DFT results

According to r2SCAN with independent particles and HSE06's gap, tetragonal strontium magnesium tungstate (gap: own, wavelength: 532, thickness: 500) has a variation of the optical absorption onset with polarisation of 0.01 eV, an absorption coefficient at 532 nm of 0.00 per μm, a photovoltaic efficiency limit for an absorber thickness of 500 nm of 0.0 %, an ion-clamped dielectric constant within the independent-particle approximation (IPA) of 4.13 and an Abbe value of 27.6.
According to r2SCAN+rVV10, from the Fermi surface, Ni2Se3 (space group No. 163) has a direction-averaged plasma frequency of 2.69 eV.
At the DFT (r2SCAN) level, SrCa2Zn2 (space group Cmmm) shows a r2SCAN electron-phonon resistivity at 300 K in the lowest-resistivity direction, including any SOC correction of 13.33 uOhm cm.
At the derived from AMSET without the carriers' screening of phonons (r2SCAN's bands fitted to HSE06's, with spin-orbit coupling), and from the phonons' Boltzmann equation (r2SCAN) level, CaCd2O3 (space group No. 71) shows a maximum p-type thermoelectric figure of merit at 900 K (κ_L scaled from 300 K) of 0.406.
At the first-order quasi-harmonic phonons in HSE06+D3 (with r2SCAN's k-mesh correction) level, AlSiS (space group No. 166) shows a HSE06 bulk modulus (Reuss average) at 300 K of 41.0 GPa, a V(300 K) from first-order QHA with HSE06 of 20.79 Å³/atom, a HSE06 share of the thermal expansion from γ > 0 modes offset by γ < 0 modes at 300 K of 21 %, a lowest eigenvalue of the HSE06 thermal expansion tensor α_ij at T = 300 K of 3.6 10⁻⁶/K and a maximum linear thermal expansion coefficient over all directions at 300 K (HSE06) of 6.2 10⁻⁶/K.
At the AMSET without the carriers' screening of phonons (r2SCAN's bands fitted to HSE06's, with spin-orbit coupling) level, BiCd2O2(AsO4) (space group No. 36) shows a μ_n at 600 K from AMSET of 2 cm²/(V s), an AMSET power factor at 600 K and optimal electron doping of 3.2 μW/(cm K²), an AMSET thermopower at n = 10¹⁹ cm⁻³ and T = 600 K of -466 μV K⁻¹, a maximum n-type thermoelectric figure of merit at 600 K for an assumed κ_L of 0.17, an electron mobility μ_e at 600 K along the second-highest-mobility axis (AMSET) of 1 cm²/(V s) and an electron POP scattering rate at 600 K (undoped crystal) of 702.3 per ps.
According to r2SCAN+rVV10, Er2CTe (space group P63/mmc) has a ΔH_f of -1.15 eV/atom.
According to derived from AMSET without the carriers' screening of phonons (r2SCAN's bands fitted to HSE06's, with spin-orbit coupling), and from the phonons' Boltzmann equation (r2SCAN+rVV10), Zn5In2Te8 (space group No. 119) has a peak n-type ZT at 900 K with the lattice thermal conductivity scaled from 300 K of 0.568.
According to r2SCAN+rVV10, Zr2PtSi2 (space group No. 71) has an average volume per atom of 16.8 Å³/atom.
At the DD-r2SCANH with spin-orbit coupling level, AlSiSe3 (space group P-31m) shows an excess of the smallest direct bandgap over the fundamental bandgap at the DD-r2SCANH level of 0.29 eV.
According to DFT (r2SCAN), Ca2Pd4In3 (space group No. 64) has an average volume per atom of 20.7 Å³/atom.
According to Boltzmann equation in the hybrid HSE06, with Ni's mass set to 200, MgNiMn3O8 (space group No. 166) (temperature: 300, mass of: Ni, mass: 200.0) (remark: without scattering by spins) has a HSE06 phonon thermal conductivity in the b direction at 300 K from Boltzmann transport theory with one element's mass artificially altered of 16.29 W/mK and a κ_lat,c (300 K, BTE, HSE06, mass substitution on one element) of 8.58 W/mK.